We ran r2SCAN+U on FeGe(BO3)2 (P-1) and found that its elastic tensor component C24 is 26.4 GPa, its elastic tensor component C25 is -12.8 GPa, its elastic tensor component C26 is 12.2 GPa, its elastic tensor component C34 is -3.8 GPa, its elastic tensor component C35 is -3.1 GPa and its elastic tensor component C36 is 1.9 GPa.
We ran r2SCAN on TaPt (P4/mmm) and found that its small-sphere absorption in water over the 400–700 nm range is 13 μm²/μm³ and its small-sphere absorption in water over the 700–1350 nm range is 4.8 μm²/μm³.
We ran r2SCAN+rVV10 on K3AlAs2 (P-1) and found that its nearest-neighbour Al–As distance is 2.32 Å, its nearest-neighbour K–As distance is 3.14 Å and its K–K nearest-neighbor distance is 3.16 Å.
We ran r2SCAN on BaAg2As2 (P4/mmm) and found that its elastic tensor component C11 is 99.1 GPa, its elastic tensor component C12 is 40.2 GPa, its elastic tensor component C13 is 45.7 GPa, its elastic tensor component C33 is 79.4 GPa, its elastic tensor component C44 is 15.9 GPa and its elastic tensor component C66 is 26.8 GPa.
When LaIr2PdAl4 (R-3m) is calculated with r2SCAN, the unscreened Drude ħω_p is 4.25 eV, the lowest unscreened intraband plasma energy over electric-field directions is 2.68 eV, the energy of the lowest-lying plasmon is 16.15 eV, the plasmonic FOM (−Re ε/Im ε) at 633 nm is 0.18, the fraction of incident sunlight absorbed by an opaque specimen is 41 % and the daylight transmittance of a 10 nm film is 29 %.
We ran r2SCAN shifted to the HSE06 gap on KNaSi2O5 (P21/c) and found that its index of refraction for a-polarized light (589 nm) is 1.55, its refractive index along the b axis at 589 nm is 1.55 and its refractive index at 589 nm for light polarized along c is 1.56.
We ran r2SCAN+rVV10 shifted to the HSE06 gap on LiTlNpCl6 (P-31c) and found that its direct-transition absorption onset at α = 1 × 10⁴ cm⁻¹ is 3.13 eV, its calculated E_onset − Eg is 0.16 eV, its direct-transition absorption onset at α = 10 × 10⁴ cm⁻¹ is 4.53 eV, its linear absorption coefficient (direct transitions, 589 nm) is 0.00 per μm and its ideal PCE at 0.5 μm absorber thickness (direct transitions only) is 2.5 %.
When Ba4PuNb3O12 (Im-3m) is calculated with r2SCAN, the nearest-neighbour Nb–O distance is 1.96 Å, the nearest-neighbour Pu–O distance is 2.24 Å and the nearest-neighbour Ba–O distance is 2.97 Å.
We ran r2SCAN on Ca2Ni3GaAs4 (P-4m2) and found that its Re εr at 633 nm wavelength is 1.3 and its imaginary permittivity ε″ at 633 nm is 10.
When MgTiIrAl (F-43m) is calculated with r2SCAN + SOC, the Eg (r2SCAN+SOC) is 1.04 eV.
When SrCa3Ag4 (Pmm2) is calculated with r2SCAN, the mean Sr Bader volume is 22.1 Å³, the mean Ca Bader volume is 16.7 Å³ and the mean Ag Bader volume is 38.0 Å³.
We ran r2SCAN+U on MnGaO3 (Cmcm) and found that its bulk elastic modulus is 185 GPa.
When CaLaY2Sb4 (P2/m) is calculated with r2SCAN+rVV10, the interband contribution to ε2 at 0.5 eV is 14, the interband contribution to ε2 at 0.75 eV is 20, the interband contribution to ε2 at 1 eV is 14, the interband contribution to ε2 at 1.25 eV is 12, the interband contribution to ε2 at 1.5 eV is 9.1 and the interband contribution to ε2 at 2 eV is 7.4.
When TiPt9Zn2 (P4/mmm) is calculated with r2SCAN, the electronic density of states at the Fermi level N(EF) is 0.77 per eV per atom.
When TiAgZn6 (Amm2) is calculated with r2SCAN, the E_form is -0.09 eV per atom.
When FeZn (I4/mmm) is calculated with r2SCAN, the Fe–Fe nearest-neighbor distance is 2.47 Å, the nearest-neighbour Fe–Zn distance is 2.50 Å and the Zn–Zn nearest-neighbor distance is 2.59 Å.